PET-MAD-S 1.6 (machine-learned potential) predicts that SiSb3 (R-3m) has a Hill shear modulus of 10.61 GPa, a Hill-averaged Young's modulus of 28.59 GPa, an elastic constant C11 of 90.58 GPa, an elastic constant C12 of 31.18 GPa, an elastic constant C13 of 18.81 GPa and an elastic constant C33 of 25.21 GPa.
PET-OMat-S (machine-learned potential) predicts that intermetallic Hf₄CuAl (P4/mmm) has a Hill shear modulus of 47.32 GPa, a Hill-averaged Young's modulus of 124.0 GPa, an elastic constant C11 of 168.2 GPa, an elastic constant C12 of 56.98 GPa, an elastic constant C13 of 100.0 GPa and an elastic constant C33 of 130.6 GPa.
PET-OMat-S (machine-learned potential) gives the nickel germanide NiGe₂ (Fm-3m) a Hill shear modulus of 24.22 GPa, a Hill-averaged Young's modulus of 67.61 GPa, an elastic constant C11 of 156.4 GPa, an elastic constant C12 of 83.61 GPa, an elastic constant C44 of 18.34 GPa and a Hill-averaged Poisson ratio of 0.396.
DFT (PBEsol) gives CsRbSrH4 (Cmcm) (on the lattice of CsRbCaH4) a Hill shear modulus of 12.30 GPa, a Hill-averaged Young's modulus of 31.79 GPa, a Hill-averaged Poisson ratio of 0.292, a polycrystalline longitudinal sound velocity of 3.497 km/s and a transverse sound velocity v_t of the polycrystalline aggregate of 1.894 km/s.
PET-OMat-S (machine-learned potential) gives HgInPS (R3m) a Hill shear modulus of 24.23 GPa, a Hill-averaged Young's modulus of 62.96 GPa, an elastic constant C11 of 86.26 GPa, an elastic constant C12 of 32.32 GPa, an elastic constant C13 of 32.34 GPa and an elastic constant C33 of 105.1 GPa.
MACE-MPA-0 (machine-learned potential) predicts that SrC₄O₄ (I4₁/amd) has a Hill shear modulus of 15.09 GPa, a Hill-averaged Young's modulus of 40.97 GPa, an elastic constant C11 of 73.34 GPa, an elastic constant C12 of 15.38 GPa, an elastic constant C13 of 30.43 GPa and an elastic constant C33 of 177.8 GPa.
PET-OMat-S (machine-learned potential) gives intermetallic ScTi₄Ga₅ (P4/mmm) a Hill shear modulus of 54.42 GPa, a Hill-averaged Young's modulus of 138.8 GPa, an elastic constant C11 of 151.8 GPa, an elastic constant C12 of 66.13 GPa, an elastic constant C13 of 83.31 GPa and an elastic constant C33 of 159.8 GPa.
DFT (PBEsol) predicts that the strontium zinc bismuth hydride SrZnBiH (P3m1) has a Hill shear modulus of 29.32 GPa, a Hill-averaged Young's modulus of 71.75 GPa, an elastic constant C11 of 102.8 GPa, an elastic constant C12 of 31.67 GPa and an elastic constant C13 of 21.35 GPa.
Stillinger-Weber (force field) gives ordered ZnS₀.₂₅Te₀.₇₅ (P3m1) a Hill shear modulus of 28.86 GPa, a Hill-averaged Young's modulus of 76.71 GPa, an elastic constant C11 of 127.1 GPa, an elastic constant C12 of 64.22 GPa, an elastic constant C13 of 47.78 GPa and an elastic constant C33 of 105.5 GPa.
MACE-MPA-0 (machine-learned potential) predicts that the tantalum chromium boride TaCr₂B₄ (Immm) has a Hill shear modulus of 197.2 GPa, a Hill-averaged Young's modulus of 481.9 GPa, a Hill-averaged Poisson ratio of 0.222, a polycrystalline longitudinal sound velocity of 7.884 km/s, a transverse sound velocity v_t of the polycrystalline aggregate of 4.712 km/s and a Θ_D (elastic) of 752.9 K.
PET-OMat-S (machine-learned potential) predicts that intermetallic Zr₂CrHf₂Mn (Cmcm) has a Hill shear modulus of 35.53 GPa, a Hill-averaged Young's modulus of 95.64 GPa, a Hill-averaged Poisson ratio of 0.346, a polycrystalline longitudinal sound velocity of 3.975 km/s, a transverse sound velocity v_t of the polycrystalline aggregate of 1.930 km/s and a Θ_D (elastic) of 243.0 K.
MACE-MPA-0 (machine-learned potential) predicts that Sn₃Ge₃Se₅Te (P3m1) has a Hill shear modulus of 11.00 GPa, a Hill-averaged Young's modulus of 28.98 GPa, an elastic constant C11 of 64.71 GPa, an elastic constant C12 of 21.20 GPa, an elastic constant C13 of 20.99 GPa and an elastic constant C33 of 22.18 GPa.
SevenNet-l3i5 (machine-learned potential) gives CaTiSeO6 (P312) a Hill shear modulus of 45.55 GPa, a Hill-averaged Young's modulus of 119.0 GPa, an elastic constant C11 of 224.0 GPa, an elastic constant C12 of 111.1 GPa, an elastic constant C13 of 51.21 GPa and an elastic constant C33 of 120.2 GPa.
MEAM (force field) predicts that intermetallic Cr₃Co (Pm-3n) has a Hill shear modulus of 143.3 GPa, a Hill-averaged Young's modulus of 343.7 GPa, an elastic constant C11 of 402.6 GPa, an elastic constant C12 of 84.26 GPa, an elastic constant C44 of 133.6 GPa and a Hill-averaged Poisson ratio of 0.199.
SevenNet-l3i5 (machine-learned potential) gives ordered ZnSn₀.₅Ge₀.₅O₃ (R3) a Hill shear modulus of 79.12 GPa, a Hill-averaged Young's modulus of 206.8 GPa, an elastic constant C11 of 315.8 GPa, an elastic constant C12 of 146.1 GPa, an elastic constant C13 of 110.6 GPa and an elastic constant C33 of 258.2 GPa.
optB88-vdW predicts that 1T-ZrSe2 (P-3m1) (at 0.5 GPa) has a Hill shear modulus of 24.58 GPa, a Hill-averaged Young's modulus of 60.90 GPa, an elastic constant C11 of 117.9 GPa, an elastic constant C12 of 26.40 GPa and an elastic constant C13 of 12.99 GPa.
PET-MAD-S 1.6+D3(BJ) (machine-learned potential) predicts that ordered Ga₀.₇₅Al₀.₂₅Se₀.₆₂₅S₀.₃₇₅ (P3m1) has a Hill shear modulus of 21.06 GPa, a Hill-averaged Young's modulus of 52.91 GPa, an elastic constant C11 of 108.4 GPa, an elastic constant C12 of 31.14 GPa, an elastic constant C13 of 10.56 GPa and an elastic constant C33 of 43.77 GPa.
HSE06 hybrid DFT predicts that the nickel manganese niobium oxide NiMn₂NbO₆ (P1) has a Hill shear modulus of 65.93 GPa, a Hill-averaged Young's modulus of 174.9 GPa, a maximum spin magnetic moment on a single atom of 4.332 Bohr magnetons, a Hill-averaged Poisson ratio of 0.326, a polycrystalline longitudinal sound velocity of 6.846 km/s and a transverse sound velocity v_t of the polycrystalline aggregate of 3.475 km/s.
MACE-MPA-0 (machine-learned potential) gives the titanium gallium carbide Ti₆Ga₂C (Fm-3m) a Hill shear modulus of 54.65 GPa, a Hill-averaged Young's modulus of 145.0 GPa, an elastic constant C11 of 169.9 GPa, an elastic constant C12 of 124.1 GPa, an elastic constant C44 of 96.47 GPa and a Hill-averaged Poisson ratio of 0.327.
SevenNet-0 (machine-learned potential) predicts that intermetallic LiNi₂ (Fd-3m) has a Hill shear modulus of 49.00 GPa, a Hill-averaged Young's modulus of 132.5 GPa, an elastic constant C11 of 188.2 GPa, an elastic constant C12 of 129.4 GPa, an elastic constant C44 of 68.97 GPa and a Hill-averaged Poisson ratio of 0.352.
CHGNet 0.3.0 (machine-learned potential) predicts that full-Heusler HfNi2Sn (Fm-3m) has a Hill shear modulus of 9.34 GPa, a Hill-averaged Young's modulus of 27.42 GPa, an elastic constant C11 of 147.5 GPa, an elastic constant C12 of 139.1 GPa, an elastic constant C44 of 15.86 GPa and a Hill-averaged Poisson ratio of 0.468.
PET-MAD-S 1.6 (machine-learned potential) predicts that Ga5AlP2As4 (Pmm2) has a Hill shear modulus of 42.79 GPa, a Hill-averaged Young's modulus of 106.2 GPa, a Hill-averaged Poisson ratio of 0.241, a hardness (Vickers, empirical estimate) of 6.462 GPa, a polycrystalline longitudinal sound velocity of 5.194 km/s and a transverse sound velocity v_t of the polycrystalline aggregate of 3.034 km/s.
N12 gives AgCu₂PTe₄ (I-42m) a Hill shear modulus of 20.45 GPa, a Hill-averaged Young's modulus of 54.35 GPa, an elastic constant C11 of 71.64 GPa, an elastic constant C12 of 45.24 GPa, an elastic constant C13 of 44.71 GPa and an elastic constant C33 of 64.35 GPa.
PET-MAD-S 1.6 (machine-learned potential) gives the scandium selenide Sc₆Se₅ (C2/m) a Hill shear modulus of 48.97 GPa, a Hill-averaged Young's modulus of 122.6 GPa, a Hill-averaged Poisson ratio of 0.251, a polycrystalline longitudinal sound velocity of 5.569 km/s, a transverse sound velocity v_t of the polycrystalline aggregate of 3.209 km/s and a Θ_D (elastic) of 383.9 K.
MACE-MPA-0 (machine-learned potential) gives intermetallic NbCd₃ (Pm-3m) a Hill shear modulus of 53.17 GPa, a Hill-averaged Young's modulus of 136.0 GPa, an elastic constant C11 of 141.2 GPa, an elastic constant C12 of 83.24 GPa, an elastic constant C44 of 79.78 GPa and a Hill-averaged Poisson ratio of 0.279.
EAM (force field) predicts that intermetallic Ni₂CuAl (P4/mmm) (remark: doubtful: it relaxed to a cell whose proportions differ from the given one's by over 8%) has a Hill shear modulus of 31.80 GPa, a Hill-averaged Young's modulus of 81.97 GPa, an elastic constant C11 of 88.14 GPa, an elastic constant C12 of 59.57 GPa, an elastic constant C13 of 51.69 GPa and an elastic constant C33 of 81.79 GPa.
SevenNet-l3i5 (machine-learned potential) predicts that the sodium beryllium arsenide NaBe₄As₃ (R-3m) has a Hill shear modulus of 20.79 GPa, a Hill-averaged Young's modulus of 56.26 GPa, an elastic constant C11 of 113.7 GPa, an elastic constant C12 of 50.08 GPa, an elastic constant C13 of 39.30 GPa and an elastic constant C33 of 94.11 GPa.
PET-OMAD-S (machine-learned potential) gives ordered CdPb₄Se₁.₅S₀.₅Te₃ (Pm) a Hill shear modulus of 7.95 GPa, a Hill-averaged Young's modulus of 21.72 GPa, a Hill-averaged Poisson ratio of 0.366, a polycrystalline longitudinal sound velocity of 2.249 km/s, a transverse sound velocity v_t of the polycrystalline aggregate of 1.034 km/s and a Θ_D (elastic) of 108.6 K.
PET-OMat-S (machine-learned potential) predicts that the iron indium silicide Fe₆InSi (P-6m2) has a Hill shear modulus of 50.91 GPa, a Hill-averaged Young's modulus of 135.2 GPa, an elastic constant C11 of 202.2 GPa, an elastic constant C12 of 105.0 GPa, an elastic constant C13 of 78.97 GPa and an elastic constant C33 of 252.9 GPa.
SevenNet-0 (machine-learned potential) gives the titanium vanadium indium boride TiV₃In₂B₂ (P3m1) a Hill shear modulus of 45.26 GPa, a Hill-averaged Young's modulus of 120.2 GPa, an elastic constant C11 of 169.8 GPa, an elastic constant C12 of 83.19 GPa, an elastic constant C13 of 88.63 GPa and an elastic constant C33 of 191.1 GPa.
Stillinger-Weber (force field) gives Hg₃Zn₃SSe₅ (P3m1) a Hill shear modulus of 24.11 GPa, a Hill-averaged Young's modulus of 64.00 GPa, an elastic constant C11 of 103.3 GPa, an elastic constant C12 of 48.73 GPa, an elastic constant C13 of 40.58 GPa and an elastic constant C33 of 91.73 GPa.
MACE-MPA-0 (machine-learned potential) gives intermetallic AgPd₄NiSn₂ (Amm2) a Hill shear modulus of 32.23 GPa, a Hill-averaged Young's modulus of 88.94 GPa, a Hill-averaged Poisson ratio of 0.380, a polycrystalline longitudinal sound velocity of 3.972 km/s, a transverse sound velocity v_t of the polycrystalline aggregate of 1.750 km/s and a Θ_D (elastic) of 231.7 K.